Computed values

When AuBaCa2La [P4/mmm] is calculated with r²SCAN, the per-atom electron population of the occupied Ba(5p) states is 6.0, the occupied Ba 5p band center relative to the Fermi level is -14.62 eV, the per-atom electron population of the occupied La(5d) states is 2.6, the occupied La 5d band center relative to the Fermi level is -1.28 eV, the per-atom electron population of the occupied La(4f) states is 0.1 and the occupied La 4f band center relative to the Fermi level is -1.82 eV.